Crystal  Space group  System  Functional  Remark  Result  measured
Al<sub>2</sub>Ge<sub>4</sub>La<sub>3</sub>  C2/m  -  PBEsol  -  formation energy per atom -0.70 eV/atom  -
CoNi3Ge2Si2  Amm2  neutral H interstitial, 32-atom cell  PBEsol  -  density of electronic states g(E) within roughly 0.4 eV on either side of the Fermi level 0.236 states/eV per atom  -
TiCoNi2Al4  P4/mmm  Nb substituting for Ti, 1 in 4  MS0  doubtful: it includes the strain energy of another functional's geometry  energy of substitution 0.37 eV  -
ZrGe2O6  C2/c  V substituting for Zr, 1 in 4  PBEsol  -  net spin magnetization integrated over the cell 1 μ_B; largest atomic spin magnetic moment 0.779 μ_B  -
CaK<sub>2</sub>S<sub>4</sub>Sn<sub>2</sub> (010) surface  C2/m  thickness t = 4.0 Å  PBEsol  -  surface energy σ 0.30 J m-2  -
MgS<sub>3</sub>Zn<sub>2</sub> (100) surface  Cmc2<sub>1</sub>  thickness t = 5.8 Å  LAK  -  ionization energy 6.91 eV  -
As<sub>2</sub>MoNb  Pc  -  PET-MAD-S 1.6 (machine-learned potential)  -  G<sub>Hill</sub> 93.89 GPa; aggregate Young's modulus Y (VRH) 235.8 GPa; Voigt-Reuss-Hill Poisson ratio ν<sub>VRH</sub> 0.256; polycrystalline longitudinal sound velocity 5.856 km/s; shear sound speed (polycrystalline) 3.355 km/s; elastic-constant Debye temperature T<sub>D</sub> 432.8 K  -
AgCa<sub>5</sub>  C2/m  -  r2SCAN  -  density of electronic states g(E) within roughly 0.4 eV on either side of the Fermi level 1.006 states/eV per atom  -
C<sub>8</sub>NbTa<sub>4</sub>V<sub>3</sub>  Pmm2  phosphorus substituting for carbon (site 4 of 6), site fraction 1/16  PBEsol  -  density of electronic states g(E) within roughly 0.4 eV on either side of the Fermi level 0.407 states/eV per atom  -
Cr<sub>3</sub>FeMo<sub>2</sub>  R-3m  -  r2SCAN  -  density of electronic states g(E) within roughly 0.4 eV on either side of the Fermi level 1.274 states/eV per atom  -
RbMnI3  P63/mmc  -  PBEsol+DMFT  -  largest screened d-shell local moment in the paramagnetic phase 4.860 μ_B; maximum instantaneous local moment of a d shell 4.873 μ_B  -
TiPd2Au4  C2/m  (100) surface, 4.5 Å film  mBEEF  -  calculated band-gap energy 0.00 eV  -
AuCoIn  P3m1  -  r2SCAN  doubtful: it includes the strain energy of another functional's geometry  formation energy per atom 0.13 eV/atom  -
Cu<sub>4</sub>IrNb  F-43m  zinc substituting for copper, site fraction 1/16  HSE06  doubtful: it includes the strain energy of another functional's geometry  energy of substitution -0.16 eV  -
ordered GaP<sub>0.2</sub>As<sub>0.6</sub>Sb<sub>0.2</sub> (11-20) surface  R3m  thickness t = 6.1 Å  WC  -  calculated band-gap energy 0.28 eV  -
hilgardite-1A (Ca2H2B5O10Cl)  P1  neutral H vacancy (site 1 of 2), 40-atom cell  RS-DDH  -  calculated largest eigenvalue gap in the neighborhood of the Fermi level 4.588 eV; calculated energy gap between occupied and unoccupied states 3.875 eV; net spin magnetization integrated over the cell 1 μ_B; largest atomic spin magnetic moment 0.560 μ_B  -
PtBr2I2  P-1  neutral Br vacancy (site 2 of 2), 30-atom cell, from the pure elements  r2SCAN  doubtful: it includes the strain energy of another functional's geometry  formation energy 1.00 eV  -
Ta2TiO6  P42/mnm  neutral Ta-on-Ti antisite, 36-atom cell  r2SCAN  -  density of electronic states g(E) within roughly 0.4 eV on either side of the Fermi level 0.219 states/eV per atom; spin polarisation near the Fermi level 21.16 %; net spin magnetization integrated over the cell 0.899 μ_B; largest atomic spin magnetic moment 0.618 μ_B  -
ScRhNiZn  F-43m  neutral Zn-on-Sc antisite, 32-atom cell, from the pure elements  LDA  doubtful: it includes the strain energy of another functional's geometry  formation energy 1.15 eV  -
PdNb2S2Se4  C2/m  neutral S-on-Se antisite (next to 2 Nb and 1 Pd), 27-atom cell, from the pure elements  TM  doubtful: it includes the strain energy of another functional's geometry  formation energy -0.19 eV  -
P-AlCTi<sub>3</sub>  -  zirconium substituting for titanium, site fraction 1/24  HSE06  -  energy of substitution 0.46 eV  -
RuAsSe  P21  -  r2SCAN  -  lattice parameter a 6.120 Å; lattice parameter b 6.089 Å; c 6.200 Å; D<sub>calc</sub> 7.961 g/cm3; mean nearest-neighbor separation 2.433 Å; conventional unit cell angle β 113.0 degrees  RuAsSe (arsenopyrite type, P21/c): density 8.11 g/cm³ (298 K, X-ray density)
BiGeNaTe<sub>3</sub>  P3m1  neutral missing bismuth atom, simulation box of 24 atoms  BLYP  doubtful: the moment doesn't fit the electron count, so bands are partly filled on this k-mesh  calculated largest eigenvalue gap in the neighborhood of the Fermi level 0.883 eV; calculated energy gap between occupied and unoccupied states 0.000 eV  -
L12 GeNi<sub>3</sub> (311) surface  -  thickness t = 6.4 Å  BEEF-vdW  doubtful: it includes the strain energy of another functional's geometry  surface energy σ 1.98 J m-2  -